Simulation summary

When an O atom (bonded to 2 In and 1 Zn; 3.16 Å from the defect) at interstitial H (charge -1; as H on metal; nearest metals Zn at 1.7 Å, In at 1.8 Å, Ga at 3.0 Å, Zn at 3.0 Å and Ga at 3.5 Å) in a-InGaZnO4 (cooling rate 270 K/ps) is calculated with LAK on r²SCAN geometries (remark: such values missed their lab check; a learned potential made the glass; usually not the lowest form at this charge), the nuclear quadrupole coupling constant C_Q of ¹⁷O is 5.14 MHz.